First-principles data

formula	system	theory	normal stress (at 33.75% strain) [GPa]	normal stress (at 34.5% strain) [GPa]	normal stress (at 36% strain) [GPa]	normal stress (at 39% strain) [GPa]	normal stress (at 42% strain) [GPa]
pristine fcc Cu	minimal cell that admits no slip, under tension along the (-1-15) plane normal at 0 K, no transverse strain or shear, positive stress means tension	r²SCAN	24.6	24.6	24.5	24.3	23.8